Ni4GaAl7 (R3m) / MACE-MPA-0 (machine-learned potential) / C44 45.89 GPa
hexagonal molybdenum monophosphide / PET-OMAD-S (machine-learned potential) / C44 161.2 GPa
LaMnAu₂ (P4/mmm, tetragonal) / PET-OMat-S (machine-learned potential) / C44 27.64 GPa / isotropic Poisson ratio (VRH) 0.372
MgCd₂S₂Se (P3m1, trigonal) / MACE-MPA-0 (machine-learned potential) / C44 13.31 GPa / isotropic Poisson ratio (VRH) 0.359 / polycrystalline P-wave velocity 4.096 km s⁻¹ / transverse acoustic velocity vT in polycrystalline form 1.919 km s⁻¹ / Debye temperature from elastic constants 215.5 K